Q: What does DFT-PBEsol give for Fe4CoNi3 (P4mm) (remark: doubtful)?
A: The density of states within about 0.2 eV of the Fermi energy is 1.021 states/eV per atom and the spin polarization near the Fermi level is -41.27 %.

Q: What does vdW-DF2 give for Zr3S4Te2 (P3m1) (at 3 GPa)?
A: The density of states within about 0.2 eV of the Fermi energy is 0.259 states/eV per atom.

Q: What does DFT-PBEsol give for Co8NiIr (P3m1, No. 156)?
A: The density of states within about 0.2 eV of the Fermi energy is 0.968 states/eV per atom, the spin polarization near the Fermi level is -40.29 % and the maximum atom-resolved spin moment is 1.666 μ_B.

Q: What does DFT-HSE06 give for CsCl-type ThBi?
A: The density of states within about 0.2 eV of the Fermi energy is 0.902 states/eV per atom, the mean magnitude of the group velocity on the Fermi surface is 4.709 10⁵ m/s, the isotropic shear modulus μ (Hill approximation) is 29.52 GPa, the VRH Young's modulus is 78.93 GPa, the elastic modulus C11 is 116.5 GPa and the elastic modulus C12 is 62.61 GPa.

Task: estimate the DFT-r2SCAN result for Co2Pt2NiAl5 (Amm2, No. 38) (+2.4% uniaxial strain along [010]).
Answer: density of states within about 0.2 eV of the Fermi energy 0.398 states/eV per atom and spin polarization near the Fermi level -8.94 %

Task: estimate the WC result for Co3Ni4 (R3) (+1.5% shear strain between [1-100] and [0001]).
Answer: density of states within about 0.2 eV of the Fermi energy 1.117 states/eV per atom, spin polarization near the Fermi level -71.76 % and maximum atom-resolved spin moment 1.643 μ_B

Task: estimate the rMS-RPBEl result for NpCuPO (P4/nmm).
Answer: density of states within about 0.2 eV of the Fermi energy 1.341 states/eV per atom, spin polarization near the Fermi level 95.45 % and maximum atom-resolved spin moment 3.244 μ_B

Q: What does DFT-HSE06 give for tungsten (-0.5% uniaxial strain along [110])?
A: The density of states within about 0.2 eV of the Fermi energy is 0.283 states/eV per atom and the mean magnitude of the group velocity on the Fermi surface is 10.27 10⁵ m/s.

Q: What does r2SCAN+D3(BJ) give for VSn2S6 (R-3, No. 148)?
A: The density of states within about 0.2 eV of the Fermi energy is 0.361 states/eV per atom.

Task: estimate the DFT (LDA) result for CuGe4Se3Te2 (I4mm, No. 107) (at 4 GPa).
Answer: density of states within about 0.2 eV of the Fermi energy 0.384 states/eV per atom

Q: What does DFT-r2SCAN give for Ti3AuIn2 (P4/mmm, No. 123) (on the lattice of Sc3AuIn2)?
A: The density of states within about 0.2 eV of the Fermi energy is 0.772 states/eV per atom, the spin polarization near the Fermi level is 45.68 %, the elastic modulus C11 is 58.85 GPa, the elastic modulus C12 is 31.12 GPa, the elastic modulus C13 is 48.00 GPa and the elastic modulus C33 is 29.52 GPa.

Task: estimate the DFT-r2SCAN result for Ti3VCrN5 (R3m, No. 160) (-1% biaxial strain in the (0001) plane).
Answer: density of states within about 0.2 eV of the Fermi energy 0.451 states/eV per atom, spin polarization near the Fermi level 11.14 % and maximum atom-resolved spin moment 2.395 μ_B

Task: estimate the DFT-PBEsol result for Co3Pt2PdNi2 (Pmmm, No. 47) (+2.4% uniaxial strain along [001]).
Answer: density of states within about 0.2 eV of the Fermi energy 1.203 states/eV per atom, spin polarization near the Fermi level -66.70 %, maximum atom-resolved spin moment 1.844 μ_B, strain energy per atom 4.441 meV per atom and σ (uniaxial, tension positive) 4.866 GPa

Task: estimate the DFT-r2SCAN result for SnAu2InBi (P3m1).
Answer: density of states within about 0.2 eV of the Fermi energy 0.345 states/eV per atom

Q: What does HISS give for Nb6AlSnC2 (Fm-3m, No. 225)?
A: The density of states within about 0.2 eV of the Fermi energy is 1.188 states/eV per atom.

Task: estimate the DFT-PBEsol result for CePd2Zn3 (P6/mmm).
Answer: density of states within about 0.2 eV of the Fermi energy 1.650 states/eV per atom, spin polarization near the Fermi level 55.17 % and maximum atom-resolved spin moment 0.668 μ_B